First-principles data

substrate-free Hf$_{0.5}$Zr$_{0.5}$O$_2$ film with a thickness of 6 cation layers, cut parallel to the (111) plane of the polar Pca21 crystal, polar axis c, Hf and Zr in alternate planes, with 1 × (OH⁻ added on the positive face and H⁺ added on the negative face), doped with 1 Ti for Hf per 45 Å² cell, dopants in the middle layers | r²SCAN on r²SCAN+rVV10 geometries (remark: not checked against measurements) | solution energy (taking up rutile TiO2 and giving off monoclinic HfO2): 0.394 eV per Ti